{"formula": "EtOH adsorbed on bare monoclinic HfO2(-111)", "case": "coverage 0.76 per nm², intact", "xc": "r2SCAN+rVV10", "shortest O(adsorbate)-Hf(surface) bond length [Å]": 2.21, "shortest O-H···O hydrogen bond length, from the adsorbate's H to the acceptor [Å]": 1.46, "largest Δr(O–H) upon adsorption [Å]": 0.096}
{"formula": "an isolated pair of neutral In and Re atoms", "case": "lowest electronic state found, head-on collision, by centre-of-mass energy", "xc": "scalar-relativistic Hartree-Fock", "remark": "not checked against measurements", "distance of closest approach at 300 eV [Å]": 0.987, "distance of closest approach at 1000 eV [Å]": 0.742, "distance of closest approach at 3000 eV [Å]": 0.546}